Q: What does r²SCAN give for pyrochlore Y2Pt2O7?
A: The energy spacing of the two uppermost valence bands is 0.00 eV.

Q: What does r²SCAN give for rhombohedral Rb2CeW3O12 [R-3m, #166]?
A: The energy spacing of the two uppermost valence bands is 0.07 eV.

Q: What does r²SCAN give for Rb2AlH5 [P4/mmm]?
A: The energy spacing of the two uppermost valence bands is 2.38 eV.

Task: estimate the r²SCAN result for monoclinic Sr2BiAuO6 [C2/m, #12].
Answer: energy spacing of the two uppermost valence bands 0.28 eV